Calculated properties

formula	system	theory	remark	bulk-to-segregation-site energy difference for the solute, substitutional in bulk WSi$_2$ as reference (negative = exothermic segregation) [eV]
Cl substituting for W at the (112)[1-10] symmetric tilt grain boundary in C11b WSi2	substituting on the most compressed W site, one solute atom per 0.82 nm²	r²SCAN	not checked against measurements; the solute relaxes over 1 Å off that site	-1.67
B-for-Si substitution at the CSL interface of tetragonal WSi$_2$(110) and TiN(111) (Ti-terminated)	solute occupying the most open Si site, one per 0.71 nm², surface cells matched 4:9, rotated by 0.2°, TiN strained 1.2% and 0.4%	r²SCAN	not checked against measurements; an idealized interface, with no sites tried inside the TiN	-0.11